Na2(O2)Br [C2/c] by r2SCAN+rVV10 -> density 2.91 g/cm3, energy relative to the most stable decomposition products 9 meV per atom, E_coh 3.14 eV per atom